ωB97X-D3(BJ) gives gaseous HfCl2(NEt2) (name: dichloro(diethylamido)hafnium) a zero-point energy E$_{ZP}$ of 3.850 eV.
ωB97X-D3(BJ) gives gaseous SbHMe⁻ (singlet, anion of: hydrido(methyl)antimony) a zero-point energy E$_{ZP}$ of 1.121 eV, a harmonic frequency of the softest vibrational mode of 162 cm-1 and a highest vibrational frequency in the harmonic approximation of 3125 cm-1.